triclinic TlHP2O6 in No. 2 was studied in r2SCAN, where its Tl 6s orbital occupancy per atom equals 1.9, its centroid of the occupied Tl 6s PDOS (E_VBM = 0) equals -1.95 eV, its Tl 6p orbital occupancy per atom equals 0.4, its centroid of the occupied Tl 6p PDOS (E_VBM = 0) equals -2.96 eV, its H 1s orbital occupancy per atom equals 0.4 and its centroid of the occupied H 1s PDOS (E_VBM = 0) equals -8.34 eV.
orthorhombic La5Ni2Au2 in No. 64 was studied in r2SCAN, where its La 5d orbital occupancy per atom equals 2.3, its La 5d-band center vs. E_F (occupied states) equals -1.80 eV, its La 4f orbital occupancy per atom equals 0.2, its La 4f-band center vs. E_F (occupied states) equals -1.64 eV, its Ni 3d orbital occupancy per atom equals 8.8 and its Ni 3d-band center vs. E_F (occupied states) equals -1.96 eV.
Within r2SCAN, InAl3N4 in Cm is found to have a N 2p orbital occupancy per atom of 4.5 and a centroid of the occupied N 2p PDOS (E_VBM = 0) of -2.56 eV.
SrPbHg2F8 in I-4m2 was studied in r2SCAN, where its Pb 6s orbital occupancy per atom equals 1.9, its centroid of the occupied Pb 6s PDOS (E_VBM = 0) equals -4.24 eV, its Pb 6p orbital occupancy per atom equals 0.7, its centroid of the occupied Pb 6p PDOS (E_VBM = 0) equals -3.35 eV, its Hg 5d orbital occupancy per atom equals 9.9 and its centroid of the occupied Hg 5d PDOS (E_VBM = 0) equals -4.27 eV.
Within r2SCAN+U+rVV10, monoclinic RbKMnBr4 in No. 11 is found to have a Br 4p orbital occupancy per atom of 5.7 and a centroid of the occupied Br 4p PDOS (E_VBM = 0) of -1.47 eV.
orthorhombic Ba6Ag5Ga in No. 71 was studied in r2SCAN, where its Ga 4p orbital occupancy per atom equals 3.2 and its Ga 4p-band center vs. E_F (occupied states) equals -0.78 eV.
Within r2SCAN, trigonal LiAc3Ti2O9 in No. 164 is found to have an Ac 6d orbital occupancy per atom of 1.0, a centroid of the occupied Ac 6d PDOS (E_VBM = 0) of -2.58 eV, an Ac 5f orbital occupancy per atom of 0.4, a centroid of the occupied Ac 5f PDOS (E_VBM = 0) of -2.00 eV, a Ti 3d orbital occupancy per atom of 1.9 and a centroid of the occupied Ti 3d PDOS (E_VBM = 0) of -3.02 eV.
Within r2SCAN, monoclinic Pd6PtIn in No. 12 is found to have a Pd 4d orbital occupancy per atom of 9.3, a Pd 4d-band center vs. E_F (occupied states) of -2.52 eV, a Pt 5d orbital occupancy per atom of 9.0, a Pt 5d-band center vs. E_F (occupied states) of -2.76 eV, an In 5s orbital occupancy per atom of 1.1 and an In 5s-band center vs. E_F (occupied states) of -6.39 eV.
Within r2SCAN, La3Pd4Ga4 in Immm is found to have a La 5d orbital occupancy per atom of 2.1, a La 5d-band center vs. E_F (occupied states) of -2.64 eV, a La 4f orbital occupancy per atom of 0.2, a La 4f-band center vs. E_F (occupied states) of -2.04 eV, a Pd 4d orbital occupancy per atom of 9.2 and a Pd 4d-band center vs. E_F (occupied states) of -3.52 eV.
C10H11N3O in Cc was studied in r2SCAN+rVV10, where its C 2p orbital occupancy per atom equals 2.8, its centroid of the occupied C 2p PDOS (E_VBM = 0) equals -5.18 eV, its H 1s orbital occupancy per atom equals 0.7, its centroid of the occupied H 1s PDOS (E_VBM = 0) equals -5.96 eV, its O 2p orbital occupancy per atom equals 4.7 and its centroid of the occupied O 2p PDOS (E_VBM = 0) equals -3.21 eV.
tetragonal ordered LaMg0.5Zn1.5Au2 in No. 115 was studied in r2SCAN, where its Zn 3d orbital occupancy per atom equals 10 and its Zn 3d-band center vs. E_F (occupied states) equals -7.47 eV.
Within r2SCAN, monoclinic PbGaF5 in No. 15 is found to have a Pb 6s orbital occupancy per atom of 1.9, a centroid of the occupied Pb 6s PDOS (E_VBM = 0) of -3.90 eV, a Pb 6p orbital occupancy per atom of 0.6, a centroid of the occupied Pb 6p PDOS (E_VBM = 0) of -3.25 eV, a Ga 4s orbital occupancy per atom of 0.4 and a centroid of the occupied Ga 4s PDOS (E_VBM = 0) of -5.99 eV.
Within r2SCAN, trigonal Fe7GaAl4 in No. 164 is found to have a Fe 3d orbital occupancy per atom of 6.8, a Fe 3d-band center vs. E_F (occupied states) of -2.58 eV, a Ga 4s orbital occupancy per atom of 1.1, a Ga 4s-band center vs. E_F (occupied states) of -7.61 eV, a Ga 4p orbital occupancy per atom of 2.5 and a Ga 4p-band center vs. E_F (occupied states) of -4.31 eV.
trigonal BaPdTeO6 in No. 149 was studied in r2SCAN, where its Te 5p orbital occupancy per atom equals 1.2, its centroid of the occupied Te 5p PDOS (E_VBM = 0) equals -5.33 eV, its O 2p orbital occupancy per atom equals 5.0 and its centroid of the occupied O 2p PDOS (E_VBM = 0) equals -2.67 eV.
TiV2Cr in P4/mmm was studied in r2SCAN, where its Ti 3d orbital occupancy per atom equals 3.0, its Ti 3d-band center vs. E_F (occupied states) equals -1.27 eV, its V 3d orbital occupancy per atom equals 3.9, its V 3d-band center vs. E_F (occupied states) equals -1.42 eV, its Cr 3d orbital occupancy per atom equals 5.2 and its Cr 3d-band center vs. E_F (occupied states) equals -1.66 eV.
Within r2SCAN, orthorhombic SrPbSiO4 in No. 19 is found to have an O 2p orbital occupancy per atom of 5.1 and a centroid of the occupied O 2p PDOS (E_VBM = 0) of -2.16 eV.
Within r2SCAN, cubic ordered Ti3In0.5Ga0.5 in No. 200 is found to have a Ti 3d orbital occupancy per atom of 2.9, a Ti 3d-band center vs. E_F (occupied states) of -1.28 eV, an In 5s orbital occupancy per atom of 1.2, an In 5s-band center vs. E_F (occupied states) of -6.57 eV, an In 5p orbital occupancy per atom of 2.8 and an In 5p-band center vs. E_F (occupied states) of -2.55 eV.
Na5CoO4 in Pbca was studied in r2SCAN+U, where its Co 3d orbital occupancy per atom equals 6.9, its centroid of the occupied Co 3d PDOS (E_VBM = 0) equals -4.40 eV, its O 2p orbital occupancy per atom equals 5.3 and its centroid of the occupied O 2p PDOS (E_VBM = 0) equals -2.12 eV.
tetragonal In2NpCl6 in No. 136 was studied in r2SCAN+U, where its Cl 3p orbital occupancy per atom equals 5.3 and its centroid of the occupied Cl 3p PDOS (E_VBM = 0) equals -2.88 eV.
orthorhombic CsFeCl3·2H2O in No. 54 was studied in r2SCAN+U, where its H 1s orbital occupancy per atom equals 0.4, its centroid of the occupied H 1s PDOS (E_VBM = 0) equals -8.34 eV, its Cl 3p orbital occupancy per atom equals 5.7 and its centroid of the occupied Cl 3p PDOS (E_VBM = 0) equals -2.47 eV.
orthorhombic La2PdGe3 in No. 69 was studied in r2SCAN, where its Ge 4s orbital occupancy per atom equals 1.3, its Ge 4s-band center vs. E_F (occupied states) equals -8.93 eV, its Ge 4p orbital occupancy per atom equals 2.8 and its Ge 4p-band center vs. E_F (occupied states) equals -2.91 eV.
orthorhombic ThCu5Sn in No. 62 was studied in r2SCAN, where its Sn 5s orbital occupancy per atom equals 1.4, its Sn 5s-band center vs. E_F (occupied states) equals -8.14 eV, its Sn 5p orbital occupancy per atom equals 3.2 and its Sn 5p-band center vs. E_F (occupied states) equals -3.39 eV.
Rb3NpPu2S6 in C2/m was studied in r2SCAN+rVV10, where its Rb 4p orbital occupancy per atom equals 6.0, its centroid of the occupied Rb 4p PDOS (E_VBM = 0) equals -11.71 eV, its Np 6d orbital occupancy per atom equals 1.9, its Np 5f orbital occupancy per atom equals 4.2, its centroid of the occupied Np 5f PDOS (E_VBM = 0) equals -0.51 eV and its Pu 6d orbital occupancy per atom equals 2.0.
tetragonal La5Mg2Sn in No. 139 was studied in r2SCAN, where its Sn 5p orbital occupancy per atom equals 3.0 and its Sn 5p-band center vs. E_F (occupied states) equals -1.68 eV.